Computed values

According to HSE06 + SOC, holes in Ba₂GeSe₂S₂ (P2₁/m) has an absolute Seebeck coefficient S(T = 300 K) at doping level N = 1e+18 cm⁻³ of 495 uV/K, an absolute Seebeck coefficient S(T = 300 K) at doping level N = 1e+19 cm⁻³ of 300 uV/K, an absolute Seebeck coefficient S(T = 300 K) at doping level N = 1e+20 cm⁻³ of 132 uV/K and an absolute Seebeck coefficient S(T = 300 K) at doping level N = 1e+21 cm⁻³ of 30 uV/K.
According to r2SCAN, ZnCdHg₂S₄ (I4̄2m) has a Hg phonon band center of 57 cm⁻¹, a Cd phonon band center of 97 cm⁻¹, a Zn phonon band center of 143 cm⁻¹ and a S phonon band center of 248 cm⁻¹.